Simulation summary

Crystal, Space group, Case, Method, Remark, Result
α-cristobalite SiO₂(101) surface with 4.9 single silanol groups per nm², -, "N atom (in F4H3N2W; bonded to H, N and W; donating an H bond to O) of the adsorbed product of the step O-WF5* + N2H4 → O-WF4(NHNH2)* + HF (earlier: WF6 binds at O-H and loses F as HF), surface coverage 0.61 nm⁻²", PBEsol ΔSCF on r2SCAN+rVV10 geometries, "its lab check passed, but had no case like this; the product may have lower forms", "N 1s binding energy (referenced to the vacuum level of the adsorbate-free surface, calibrated to one measured line) 405.57 eV"
gaseous ZrCl3(hfac), -, name: trichloro(hexafluoroacetylacetonato)zirconium, G0W0@ωB97X-D3(BJ)//ωB97X-D3(BJ), not checked against measurements, "binding energy of occupied level 7, counted from the highest, with levels of like energy grouped 13.0 eV; binding energy of occupied level 8, counted from the highest, with levels of like energy grouped 13.0 eV; binding energy of occupied level 9, counted from the highest, with levels of like energy grouped 13.4 eV; binding energy of occupied level 10, counted from the highest, with levels of like energy grouped 13.6 eV; binding energy of occupied level 11, counted from the highest, with levels of like energy grouped 15.5 eV; binding energy of occupied level 12, counted from the highest, with levels of like energy grouped 15.8 eV"
reaction N2H4* → 2 NH2* on Ru(10-15) precovered with 0.6 cymene per nm², -, "1.69 nm² cell, cymene: p-cymene", rev-vdW-DF2, this method missed its lab check on clean surfaces' barriers; the search may have missed a lower arrangement of the layer; the clean surface's cell may differ in width, "change in transition-state energy from the clean surface, with both energies relative to the gas 0.32 eV"
exit-channel complex of the gas-phase SiBr₄ + In(CH₃)₃ → SiBr₃CH₃ + In(CH₃)₂Br ligand exchange, -, spin-zero state, ωB97X-D3(BJ), -, r(Si–Br) of the scissile bond 4.08 angstrom; MBO of the Si–Br bond that breaks in the reaction 0.00; r(In–C) of the scissile bond 4.80 angstrom; MBO of the In–C bond that breaks in the reaction 0.00; r_Si–C (bond formed during the reaction) 1.83 angstrom; Si-C Mayer bond order (bond formed by the reaction) 1.23
N₅Ta₄, I4/m, "H at an interstitial site, alternative low-energy site, H coordinated by 1 N, 1.22 Å from the nearest ideal N position", r²SCAN, not checked against measurements, "relative energy E_rel with respect to the site most favoured by r2SCAN (H with 1 neighbouring N, no zero-point correction) 0.00 eV"
Ta_Ir substitutional defect in amorphous Ir₄₅Ta₅₅, -, mean of the per-site values, PBEsol on r2SCAN geometries, not checked against measurements; a learned potential made the glass; only 1 site gave a value; sites were chosen for an easy hop of the host's atom, E_bind to an adjacent Ir vacancy (> 0 for attraction) -0.19 eV
Ti₅Si₃ (pentatitanium trisilicide), P6₃/mcm, "cleavage fracture on (0001) planes, Mn₅Si₃-type", r²SCAN, this method missed its lab check; r2SCAN probably overstates the clean faces' magnetism; leaves out plastic flow and lattice trapping, "mode I critical stress intensity factor from the Griffith criterion, minimized over crack-front directions 1.03 MPa m^0.5; ideally brittle (Griffith) mode I toughness, maximised over crack front orientation 1.04 MPa m^0.5"
zinc-blende GaAs, F-43m, "Na on Ga's site, net spin 1 μB at charge -1 and 0 μB at charge -2", r²SCAN, such energies were too low in their lab check, "E_em for electron capture at q = -1 (vertical, if radiative) 0.41 eV; E_opt (vertical), hole photoionization to the valence band from charge -1 0.55 eV"